DFT results

r²SCAN predicts that rhombohedral Zr6InC (R-3, #148) has an average volume per atom of 21.1 Å³ per atom.